When orthorhombic CaVO₃ [Pnma] (element: O) is calculated with PBEsol, harmonic, the minimum PBEsol ω_opt at Γ (< 0 if imaginary) is 134 1/cm, the PBEsol maximum zone-center phonon frequency without the nonanalytic term is 761 1/cm, the lowest phonon frequency at cell-doubling q-points (PBEsol, negative if imaginary) is 98 1/cm, the most negative phonon frequency (PBEsol, 0 if no imaginary modes) is 0 1/cm, the highest phonon frequency calculated with PBEsol is 761 1/cm and the average phonon frequency (PBEsol) is 353 1/cm.